DFT results

Within r2SCAN meta-GGA, c-BN:C (F-43m) with C_B on 3.12% of B sites, 2.7×10²¹ cm⁻³ (periodic impurity array (q = 0), undoped r2SCAN latt. params., site sym. 3m, w/o SOC) (remark: not checked against measurements) is found to have a calculated mean energy of the in-gap dopant band (majority spin, VBM = 0) of 3.36 eV, a calculated bottom of the majority-spin impurity band in the band gap, measured from the valence band maximum of 3.02 eV, a calculated top of the spin-up (majority) in-gap impurity band, referenced to the valence band top of 3.48 eV, a majority-spin in-gap impurity band (IB) filling factor of 100 %, a weight of the majority-spin in-gap impurity states on the C site of 45 % and a combined contribution of the sites adjacent to the C dopant to the spin-majority defect band in the gap of 32 %.

Within TASK on r²SCAN geometries, P63mc 4H-SiC with 1.56% substitution of Si by O (7.6×10²⁰ cm⁻³) (neutral charge state, periodic dopant images, hexagonal site coordinated by 4 C, cell held at the pristine r2SCAN lattice, point symmetry m (Cs), SOC neglected) (remark: not checked against measurements; another form is close in energy, and other methods may prefer it) is found to have a calculated mean energy of the in-gap dopant band (majority spin, VBM = 0) of 0.45 eV, a calculated bottom of the majority-spin impurity band in the band gap, measured from the valence band maximum of 0.39 eV, a calculated top of the spin-up (majority) in-gap impurity band, referenced to the valence band top of 0.56 eV, a majority-spin in-gap impurity band (IB) filling factor of 100 %, a weight of the majority-spin in-gap impurity states on the O site of 22 % and a combined contribution of the sites adjacent to the O dopant to the spin-majority defect band in the gap of 42 %.

c-ZnS:In (F-43m) with In_Zn on 6.25% of Zn sites, 1.6×10²¹ cm⁻³ (neutral dopants arranged periodically, fixed undoped r2SCAN cell, without spin-orbit interaction) was studied in HSE06 on r²SCAN geometries (remark: not checked against measurements), where its calculated mean energy of the in-gap dopant band (majority spin, VBM = 0) equals 2.84 eV, its calculated bottom of the majority-spin impurity band in the band gap, measured from the valence band maximum equals 2.46 eV, its calculated top of the spin-up (majority) in-gap impurity band, referenced to the valence band top equals 2.87 eV, its majority-spin in-gap impurity band (IB) filling factor equals 100 %, its weight of the majority-spin in-gap impurity states on the In site equals 43 % and its combined contribution of the sites adjacent to the In dopant to the spin-majority defect band in the gap equals 45 %.

Within r2SCAN meta-GGA, heavily Al-doped diamond (Fd-3m, doping concentration 1.4 × 10²¹ cm⁻³, 0.781% of C lattice sites) (neutral dopants arranged periodically, fixed undoped r2SCAN cell, without spin-orbit interaction) (remark: not checked against measurements; its carriers are neither clearly free nor bound; the valence band edge is ill-defined) is found to have a calculated mean energy of the in-gap dopant band (majority spin, VBM = 0) of 0.11 eV, a calculated bottom of the majority-spin impurity band in the band gap, measured from the valence band maximum of -0.06 eV, a calculated top of the spin-up (majority) in-gap impurity band, referenced to the valence band top of 0.38 eV, a majority-spin in-gap impurity band (IB) filling factor of 95 %, a weight of the majority-spin in-gap impurity states on the Al site of 11 % and a combined contribution of the sites adjacent to the Al dopant to the spin-majority defect band in the gap of 29 %.

heavily germanium-doped GaP (F-43m, 1.5×10²¹ dopant atoms/cm³ on 6.25% of the gallium sites) (neutral dopants arranged periodically, fixed undoped r2SCAN cell, without spin-orbit interaction) was studied in HSE06 on r²SCAN geometries (remark: not checked against measurements; its carriers are neither clearly free nor bound), where its calculated mean energy of the in-gap dopant band (majority spin, VBM = 0) equals 2.08 eV, its calculated bottom of the majority-spin impurity band in the band gap, measured from the valence band maximum equals 1.69 eV, its calculated top of the spin-up (majority) in-gap impurity band, referenced to the valence band top equals 2.29 eV, its majority-spin in-gap impurity band (IB) filling factor equals 95 %, its weight of the majority-spin in-gap impurity states on the Ge site equals 19 % and its combined contribution of the sites adjacent to the Ge dopant to the spin-majority defect band in the gap equals 27 %.

Within TASK on r²SCAN geometries, InAlP2 (P-4m2) with Ge on 12.5% of the Al sites (1.4×10²¹ cm⁻³) (ordered alloy, periodic array of neutral dopants, at the undoped r2SCAN lattice, no spin-orbit coupling) (remark: not checked against measurements) is found to have a calculated mean energy of the in-gap dopant band (majority spin, VBM = 0) of 1.87 eV, a calculated bottom of the majority-spin impurity band in the band gap, measured from the valence band maximum of 1.60 eV, a calculated top of the spin-up (majority) in-gap impurity band, referenced to the valence band top of 1.97 eV, a majority-spin in-gap impurity band (IB) filling factor of 99 %, a weight of the majority-spin in-gap impurity states on the Ge site of 29 % and a combined contribution of the sites adjacent to the Ge dopant to the spin-majority defect band in the gap of 47 %.

Within TASK on r²SCAN geometries, CdTe (space group F-43m) doped with 4.5×10²⁰ cm⁻³ In occupying 3.12% of the Cd sublattice (non-SOC calculation, ordered array of charge-neutral dopants, undoped r2SCAN+rVV10 cell parameters) (remark: not checked against measurements; its carriers are neither clearly free nor bound) is found to have a calculated mean energy of the in-gap dopant band (majority spin, VBM = 0) of 1.82 eV, a calculated bottom of the majority-spin impurity band in the band gap, measured from the valence band maximum of 1.53 eV, a calculated top of the spin-up (majority) in-gap impurity band, referenced to the valence band top of 1.87 eV, a majority-spin in-gap impurity band (IB) filling factor of 99 %, a weight of the majority-spin in-gap impurity states on the In site of 27 % and a combined contribution of the sites adjacent to the In dopant to the spin-majority defect band in the gap of 53 %.

Re-substituted 2H-MoTe2 (P63/mmc, 2% of Mo replaced, N_Re = 2.6×10²⁰ cm⁻³) (3D bulk layered phase, charge-neutral ordered dopants, undoped r2SCAN+rVV10 cell, mm2 dopant site, no spin-orbit) was studied in TASK on r²SCAN+rVV10 geometries (remark: not checked against measurements; another form is close in energy, and other methods may prefer it), where its calculated mean energy of the in-gap dopant band (majority spin, VBM = 0) equals 0.58 eV, its calculated bottom of the majority-spin impurity band in the band gap, measured from the valence band maximum equals 0.56 eV, its calculated top of the spin-up (majority) in-gap impurity band, referenced to the valence band top equals 0.60 eV, its majority-spin in-gap impurity band (IB) filling factor equals 100 %, its weight of the majority-spin in-gap impurity states on the Re site equals 26 % and its combined contribution of the sites adjacent to the Re dopant to the spin-majority defect band in the gap equals 10 %.

Ga-site-doped GaN (P63mc, [Ti]/([Ti]+[Ga]) = 6.25%, N_Ti = 2.7×10²¹ cm⁻³) (periodic neutral doping, host r2SCAN lattice, single mirror plane at the site, without spin-orbit coupling) was studied in HSE06 on r²SCAN geometries (remark: not checked against measurements; another form is close in energy, and other methods may prefer it), where its calculated mean energy of the in-gap dopant band (majority spin, VBM = 0) equals 2.70 eV, its calculated bottom of the majority-spin impurity band in the band gap, measured from the valence band maximum equals 2.56 eV, its calculated top of the spin-up (majority) in-gap impurity band, referenced to the valence band top equals 2.84 eV, its majority-spin in-gap impurity band (IB) filling factor equals 100 %, its weight of the majority-spin in-gap impurity states on the Ti site equals 82 % and its combined contribution of the sites adjacent to the Ti dopant to the spin-majority defect band in the gap equals 7 %.